Calculated properties

H2O2 adsorbed on Ir(111) precovered with 2.5 Me-amd per nm², 1.61 nm² cell, Me-amd: N,N'-dimethylacetamidinate by rev-vdW-DF2 => Bader charge on the adsorbate (net) -0.14 e, work function shift upon adsorption 0.28 eV, highest-frequency harmonic mode of the adsorbate 3178 1/cm
SiHF(ads) on Pt(111) by rev-vdW-DF2 => Bader charge on the adsorbate (net) 1.01 e, work function change upon adsorption at one adsorbate per 1.29 nm² -0.02 eV, highest-frequency harmonic mode of the adsorbate 2123 1/cm